HSE run on Ti3Sn (Pm-3m), +3.38% shear strain between [110] and [001] (remark: doubtful) finished: mean Fermi velocity ⟨v_F⟩ = 2.239 10⁵ m/s
MS0 run on CaZrPI (R3m), on the lattice of SrZrPI finished: mean Fermi velocity ⟨v_F⟩ = 1.473 10⁵ m/s
rSCAN run on TiSn (P63/mmc) (remark: doubtful) finished: mean Fermi velocity ⟨v_F⟩ = 2.597 10⁵ m/s
r²SCAN run on AuNiAg₂ (P4/mmm, tetragonal), P = 6 GPa finished: mean Fermi velocity ⟨v_F⟩ = 5.200 10⁵ m/s
SCAN run on L12 Rh₃Ti finished: mean Fermi velocity ⟨v_F⟩ = 4.239 10⁵ m/s
optB88-vdW run on Ca2Rh (I4/mmm) (remark: doubtful) finished: mean Fermi velocity ⟨v_F⟩ = 5.477 10⁵ m/s
LDA (VWN) run on AuCu3-type Sn₃Y finished: mean Fermi velocity ⟨v_F⟩ = 7.055 10⁵ m/s
r²SCAN run on ZnAuNi₂ (I4/mmm, tetragonal), (001) in-plane biaxial strain of -2.25%, no out-of-plane cell relaxation finished: mean Fermi velocity ⟨v_F⟩ = 3.344 10⁵ m/s, avg. in-plane stress (+ = tension) = -9.304 GPa
TPSS run on TlSb2 (P6/mmm), on the lattice of TlBi2 (remark: doubtful) finished: mean Fermi velocity ⟨v_F⟩ = 9.408 10⁵ m/s
LAK run on TaN (P63/mmc), on the lattice of HfN (remark: doubtful) finished: mean Fermi velocity ⟨v_F⟩ = 5.014 10⁵ m/s
LDA+SOC run on WTa (Cmme), on the lattice of WMo (remark: doubtful) finished: mean Fermi velocity ⟨v_F⟩ = 6.004 10⁵ m/s
LDA run on B2 PdMn (remark: not the ground state; doubtful) finished: mean Fermi velocity ⟨v_F⟩ = 4.649 10⁵ m/s
v2-sregTM run on WC-type ZrTe, uniaxial strain ∥ [11̄00]: +1.5% finished: mean Fermi velocity ⟨v_F⟩ = 2.536 10⁵ m/s
r²SCAN run on MgPd₃ (I4/mmm, tetragonal) finished: mean Fermi velocity ⟨v_F⟩ = 3.040 10⁵ m/s
GGA-PBEsol run on Cu3Au-type Pt₃V, +3% (001) biaxial strain (remark: doubtful) finished: mean Fermi velocity ⟨v_F⟩ = 2.428 10⁵ m/s, E_strain = 27.46 meV atom⁻¹
N12-SX run on TiNi2Pt (P4/mmm) finished: mean Fermi velocity ⟨v_F⟩ = 4.464 10⁵ m/s
HSE run on hcp Pt finished: mean Fermi velocity ⟨v_F⟩ = 5.617 10⁵ m/s
LDA run on ZnCuRuSr (R3m, rhombohedral) (remark: doubtful) finished: mean Fermi velocity ⟨v_F⟩ = 4.182 10⁵ m/s
GGA-PBEsol run on MoTi (Fd3̄m, cubic) (remark: doubtful) finished: mean Fermi velocity ⟨v_F⟩ = 3.898 10⁵ m/s
optB86b-vdW run on FeNi₃ (I4/mmm, tetragonal) finished: mean Fermi velocity ⟨v_F⟩ = 2.360 10⁵ m/s, spin polarization near the Fermi level = -67.13 %, max. atomic spin moment m_s = 2.751 μ_B; vs expt.: FeNi3 (phase not stated): ordered moment = 2.91 μB (for Fe)
LDA (VWN) run on VTe₂ (R3m, rhombohedral), P = 1.5 GPa finished: mean Fermi velocity ⟨v_F⟩ = 2.120 10⁵ m/s
N12-SX run on In2Se (P-3m1) (remark: doubtful) finished: mean Fermi velocity ⟨v_F⟩ = 9.355 10⁵ m/s
HSEsol run on Sc2OsPd (P4/mmm), on the lattice of Sc2OsNi (remark: doubtful) finished: mean Fermi velocity ⟨v_F⟩ = 6.341 10⁵ m/s
rSCAN run on SnCuIn₂ (Fm3̄m, cubic), P = 4 GPa (remark: doubtful) finished: mean Fermi velocity ⟨v_F⟩ = 8.710 10⁵ m/s